DFT results

niobium(IV) selenide, freestanding sheet by SCAN -> work function 5.66 eV